Calculated properties

According to r2SCAN meta-GGA, the (110) surface of Ti6C5 [C2/m] (13.1 Å film) has a density of states within about 0.2 eV of the Fermi level of 0.414 states/eV per atom. According to r2SCAN meta-GGA, YbRu2Si2 [I4/mmm] (remark: doubtful) has a density of states within about 0.2 eV of the Fermi level of 2.184 states/eV per atom. According to HSE06 hybrid DFT, the (110) surface of Hf3ZrRh2 [P4/mmm] (6.9 Å film) has a density of states within about 0.2 eV of the Fermi level of 0.627 states/eV per atom. According to HSEsol, tetragonal CoAu₂Zn₅ [I4/mmm] has a density of states within about 0.2 eV of the Fermi level of 0.258 states/eV per atom. According to DFT (PBEsol), the (1 0 0) tetragonal ZrV₂B₂ surface [I4/mmm] (5.1 Å thick) has a density of states within about 0.2 eV of the Fermi level of 0.842 states/eV per atom, a spin polarisation near the Fermi level of -7.65 % and a largest spin moment on one atom of 0.453 μB. According to HSE12s, tetragonal SrY₄In₅ [P4/mmm] has a density of states within about 0.2 eV of the Fermi level of 0.480 states/eV per atom. At the r2SCAN meta-GGA level, a thin film exposing the (010) face of Sc₆SiSe₅ (approximately 12 Å thick, {110} in cubic notation, with aluminum replacing the outermost scandium) shows a density of states within about 0.2 eV of the Fermi level of 0.319 states/eV per atom. At the DFT (PBEsol) level, the (0 0 1) orthorhombic Sc₂SiSe surface [Cmcm] (5.6 Å thick) shows a density of states within about 0.2 eV of the Fermi level of 0.639 states/eV per atom. At the AM05 level, the (1 0 0) monoclinic Zr₂Ti₄MoN₇ surface [C2/m] (9.6 Å thick) shows a density of states within about 0.2 eV of the Fermi level of 0.477 states/eV per atom. According to BLYP, tetragonal SrRhCoSi₂ [I-4m2] has a density of states within about 0.2 eV of the Fermi level of 0.377 states/eV per atom. At the r2SCAN meta-GGA level, monoclinic Mg₃La₄Co₂ [P2/m] shows a density of states within about 0.2 eV of the Fermi level of 0.957 states/eV per atom. According to r²SCAN+D3(BJ)-ATM, rhombohedral titanium aluminide [R-3m] has a density of states within about 0.2 eV of the Fermi level of 1.047 states/eV per atom and a mean Fermi velocity of 3.250 10⁵ m/s. According to vdW-DF2, a thin film exposing the (10-10) face of MgCu₃Zn₂ (approx. thickness 11 Å, Ag instead of the outermost Cu) (remark: doubtful) has a density of states within about 0.2 eV of the Fermi level of 0.375 states/eV per atom. According to DFT (PBEsol), trigonal MgLaNi₂P₂ [P-3m1] has a density of states within about 0.2 eV of the Fermi level of 0.479 states/eV per atom, a shear modulus (Hill average) of 62.49 GPa, a Young's modulus (Hill average) of 160.5 GPa, an elastic constant C11 of 246.0 GPa, an elastic constant C12 of 80.49 GPa and an elastic constant C13 of 91.25 GPa. According to HSE06 hybrid DFT, orthorhombic Ti₃Zn₂Ga [Cmmm] has a density of states within about 0.2 eV of the Fermi level of 0.655 states/eV per atom. According to r²SCAN+SOC, the (1 1 0) cubic MgIrRhAl surface [F-43m] (6.4 Å thick) (remark: doubtful) has a density of states within about 0.2 eV of the Fermi level of 0.645 states/eV per atom. According to optPBE-vdW, tetragonal Ti₂W₂CN [I-4m2] has a density of states within about 0.2 eV of the Fermi level of 0.741 states/eV per atom. At the r²SCAN+SOC level, Zr2PbC [P63/mmc] shows a density of states within about 0.2 eV of the Fermi level of 0.396 states/eV per atom. According to DFT-LDA, the (1 0 0) tetragonal ZrNb₂N surface [P4/nmm] (6.6 Å thick) has a density of states within about 0.2 eV of the Fermi level of 1.010 states/eV per atom. According to DFT (PBEsol), the (10-10) surface of Y3IrAg2 [P-3m1] (4.3 Å film) has a density of states within about 0.2 eV of the Fermi level of 0.867 states/eV per atom. According to DFT-LDA, the (10-10) surface of CaCuIn [P-62m] (19.1 Å film) (remark: doubtful) has a density of states within about 0.2 eV of the Fermi level of 0.549 states/eV per atom. According to r2SCAN meta-GGA, the (1 0 0) monoclinic NbCrTe₅ surface [P2₁/m] (8.8 Å thick) has a density of states within about 0.2 eV of the Fermi level of 0.524 states/eV per atom, a spin polarisation near the Fermi level of 57.99 % and a largest spin moment on one atom of 2.912 μB. At the r2SCAN meta-GGA level, the (1 0 0) tetragonal ScRhAu₂ surface [I4/mmm] (9.7 Å thick) shows a density of states within about 0.2 eV of the Fermi level of 0.509 states/eV per atom. At the mBEEF level, the (010) surface of NbCoP [Pnma] (7.1 Å film) shows a density of states within about 0.2 eV of the Fermi level of 0.861 states/eV per atom.